First-principles data

Formula & Space group & System & Theory & Remark & Result \\
\hline
hexagonal GaN & - & Cd substitutional on Ga paired with a missing Ga atom, N↑ − N↓ equivalent to 2 μB at q = +2 and 1 μB at q = +1 & DD-r²SCAN & the same atoms are lower as another defect; such values missed their lab check & Franck–Condon relaxation energy in charge state +2 after a vertical transition from charge state +1 0.70 eV; Huang–Rhys factor in charge state +2, starting from the geometry of charge state +1 18; effective phonon energy at charge +2, +2/+1 configuration coordinate 34 meV; Franck–Condon relaxation energy in charge state +1 after a vertical transition from charge state +2 0.68 eV; Huang–Rhys factor in charge state +1, starting from the geometry of charge state +2 18; effective phonon energy at charge +1, +2/+1 configuration coordinate 34 meV \\
BSG dielectric containing four boron atoms per 15 silicon atoms (represented by Si$_{30}$B$_8$O$_{72}$) & - & reaction B-O + H2 → B-H + H-O of one molecule with one B-O bond, at the transition state for a representative 1.37 Å B–O bond, attacked B coordinated by 3 O, leaving O by 1 B and 1 Si at 118° to the bond & r²SCAN+rVV10 & the glass is a bond-switching model; the attacked bond doesn't fully break & imaginary-mode wavenumber with the rest of the host held rigid 1383 cm^-1; B–O distance (attacked atom to leaving atom) 1.58 angstrom; distance of the molecule's attacking hydrogen atom from the attacked boron atom 1.28 angstrom; attacking hydrogen–transferred hydrogen separation 1.10 angstrom; internuclear distance r from the migrating H to the leaving-group O 1.19 angstrom \\
orthorhombic TiSi$_2$ & Cmcm & freestanding nanowire (growth direction [001], diameter 1.23 nm), 30-atom Ti$_{10}$Si$_{20}$ repeat unit & RPBE on rescaled r²SCAN geometries & not checked against measurements & energy ΔE above the bulk crystalline phase (T = 0 K) 0.477 eV per atom; (E − E$_{bulk}$)/A at 0 K (A the nominal surface area) 1.63 J/m² \\
wurtzite AlN(0001) film sandwiched between two Pt(111) electrodes under short-circuit boundary conditions & - & 8 cation planes thick, fcc Pt strained to fit the film, single domain, with 1/3 O added for each outermost cation at its top interface, polarized away from the top interface & TASK on r²SCAN+rVV10 geometries & not checked against measurements; an electrode reconstructed; an interface reacted; an electrode reconstructed in the reference capacitor & Φ$_n$(top interface) − Φ$_n$(stoichiometric top interface) -0.16 eV \\
HfZrO$_4$ & Pc & Mg substitutional on Hf paired with a missing O atom, polar o-phase, (001) planes stacked Hf/Zr/Hf/Zr, q = -1, spin state S = 1/2, O site with a first shell of 2 Hf + 1 Zr at d$_{avg}$ = 2.11 Å, local symmetry ~C1 & HSE06 & - & total hafnium spin population 0.19 electrons; total magnesium spin population 0.11 electrons; total oxygen spin population 0.36 electrons; total zirconium spin population 0.34 electrons \\
orthorhombic PtSi & Pnma & MnP-type phase, cell edges b < a < c, stretched along [001] with zero transverse and shear stresses & r²SCAN & in r2SCAN the structure is unstable, or nearly so, even before it's strained & transverse strain along [100] at 12.5% tensile strain -3.2 %; transverse strain along [100] at 13.1% tensile strain -3.4 % \\
cubic MgZn$_3$Se$_4$ & P-43m & vanadium substitutional on Zn, atomically ordered alloy, each species in equilibrium with its pure elemental phase & r²SCAN with HSE06 band edges & not checked against measurements & formation energy with the Fermi level at midgap 0.45 eV; defect charge state q (E$_F$ at midgap) 1 e \\
SiH$_3$CH$_3$ on Co/Si-terminated CoSi(100) with 8.5 preadsorbed Cl atoms/nm² & - & slab cell with a surface area of 1.17 nm² & r²SCAN+rVV10//rev-vdW-DF2 & the same calculation in rev-vdW-DF2 missed its lab check on clean surfaces; the surface itself rearranges; the slab's lower magnetic state isn't used & adsorption energy, with more negative values meaning stronger binding -0.28 eV \\
an O vacancy holding one H in amorphous In-Nb oxide (In:Nb = 5:1) & - & mean over sites, Fermi level at the conduction band minimum, against ½O2 and ½H2 & HISS & a learned potential made the glass; not checked against measurements; single trapped electrons weren't searched, and may be lower in hybrids & E^f (q = +1) 3.64 eV \\
Li and Ta co-doped wurtzite GaN (16.7% and 16.7% of cation sites, respectively) & - & zero stress, one Ga$_{32}$Li$_8$Ta$_8$N$_{48}$ special quasirandom structure (SQS), single-domain & HSE06 & not checked against measurements & piezoelectric coefficient e$_{31}$ -0.34 C/m2; piezoelectric coefficient e$_{15}$ -0.18 C/m2; effective e$_{31}$ of a clamped film -0.71 C/m2 \\
rutile TiO2 & P42/mnm & Co on Ti's site, charge +2, spin 3/2, about Cs symmetry & PBEsol on HSE06 geometries & a lower, rearranged state exists & total cobalt spin population 0.95 electrons; total oxygen spin population 2.17 electrons; total titanium spin population -0.13 electrons \\
TiC(110)/w-AlN(0001)/TiC(110) heterostructure under short-circuit boundary conditions & - & thickness 8 cation planes, NaCl-type TiC strained to the film, monodomain & PBEsol on r²SCAN+rVV10 geometries & not checked against measurements; an electrode reconstructed; an interface reacted & out-of-plane E-field in the film (negative if depolarizing) -2.3 MV/cm \\
reaction Mo(CH2CHCH2)Cp(CO)2* + O* → Mo(cyclo[CCHCHCHCH])(CH2CHCH2)(CO)2* + OH* on Mo(321) precovered with 10.8 O per nm² & - & slab cell with a surface area of 1.67 nm² & rev-vdW-DF2 & this method missed its lab check on clean surfaces' barriers; it binds differently on the clean surface; the clean surface's cell may differ in width & TS energy shift, covered minus clean surface, gas-referenced 4.21 eV \\
SiCl$_3$(ads) → SiCl$_2$(ads) + Cl(ads) on Ni-terminated δ-Ni$_2$Si(100) (axes b < a < c), Si-precovered at 13.4 nm⁻² & - & slab cell with a surface area of 1.05 nm² & optB88-vdW//rev-vdW-DF2 & the same calculation in rev-vdW-DF2 missed its lab check on clean surfaces' barriers; the surface itself rearranges; the layer rearranges into a higher form than its reference, and a lower one may exist; the barrier may be too high, as the path starts above the reactants' lowest state; the saddle has no imaginary mode on a rigid slab & activation energy of the reverse reaction from the separately adsorbed products 1.26 eV \\
atomic N coadsorbed with 8.9 preadsorbed NH per nm² on Ru(10-15) & - & slab cell with a surface area of 1.35 nm² & r²SCAN+rVV10//rev-vdW-DF2 & the same calculation in rev-vdW-DF2 missed its lab check on clean surfaces; the layer rearranges into a higher form than its reference, and a lower one may exist & formation energy with NH$_3$(g) and H$_2$(g) as reference states 0.75 eV; coverage-induced change in adsorption energy from the clean surface (positive if weaker) 1.04 eV \\
gaseous Ti(OtBu)4 & - & name: tetrakis(tert-butoxo)titanium & binary-encounter-Bethe (BEB) theory on G0W0 levels//ωB97X-D3(BJ) & not checked against measurements & k$_{iz}$ (Maxwellian, T$_e$ = 2 eV) 1.1e-15 m³/s; k$_{iz}$ (Maxwellian, T$_e$ = 3 eV) 9.8e-15 m³/s; k$_{iz}$ (Maxwellian, T$_e$ = 5 eV) 6.9e-14 m³/s; k$_{iz}$ (Maxwellian, T$_e$ = 10 eV) 3.8e-13 m³/s \\